DFT results

* Ag(C5H7O2)(OH)⁻ (aq), linear, singlet, ligand bound by 1 C; ligand, in any protonation state: acetylacetonate: ωB97M-V/SMD//B3LYP-D4 with no outer waters q_IAO(Ag) 0.66 e, intrinsic atomic orbital charge on the acetylacetonate ligand -0.85 e, sum of IAO atomic charges over the OH ligand -0.81 e, IAO charge on the most positive H 0.363 e